{"compound": "type-B NiSi2 contact on Si(111), NiSi2(111)∥Si(111), with Se dopant atoms on interfacial Si sites", "system": "1.95×10¹⁴ per cm²", "method": "HSE", "remark": "an idealized interface; the same calculation in r2SCAN failed its lab check", "interface segregation energy E_seg with respect to bulk Si [eV]": -1.23, "interface segregation energy with respect to a bulk-like site in NiSi2 [eV]": -1.31, "solute partitioning energy from silicon into NiSi2 [eV]": 0.08, "change in n-type Schottky barrier height (doped − undoped) [eV]": -0.50}
{"compound": "boron occupying the germanium site at the interface of GeO2 grown on (001)-oriented germanium", "system": "1.55×10¹⁴ per cm²", "method": "r²SCAN", "remark": "a lone dopant may differ; an idealized interface; this method failed its lab check", "interface segregation energy E_seg with respect to bulk Ge [eV]": -2.43}
{"compound": "As incorporated on the N sublattice at the Al0.25Ga0.75N-on-GaN(0001) interface", "system": "2.85×10¹⁴ per cm²", "method": "HSE", "interface segregation energy with respect to a bulk-like site in GaN [eV]": -0.02, "interface segregation energy with respect to a bulk-like site in Al0.25Ga0.75N [eV]": -0.33, "impurity transfer energy from bulk GaN to bulk Al0.25Ga0.75N [eV]": 0.31, "change in band lineup (Al0.25Ga0.75N minus GaN) [eV]": -0.21}
{"compound": "TiSi(001) film on Si(111) substrate, Y on the Ti site at the interface", "system": "1.95×10¹⁴ per cm²", "method": "r²SCAN", "remark": "the contact is strongly strained; an idealized interface; this method failed its lab check", "interface segregation energy with respect to a bulk-like site in TiSi [eV]": -0.72}